transition-state theory on HSE06-D3(BJ)//r²SCAN+rVV10 gives the etch step (*O)3Si(CH3) + OH(g) → (*O)3Si(CH2•) + H2O(g) (OH• taking H) on (101)-oriented α-cristobalite SiO<sub>2</sub> with 4.9 single surface silanol groups per square nanometer (1.63 nm² surface cell) (remark: this method missed its lab check on barriers; a barrierless path may exist; semilocal DFT tends to lower or remove radicals' barriers) a log10 of the reaction rate per free site in s⁻¹ from the gas phase at 1 Torr and 600 °C of 4.9.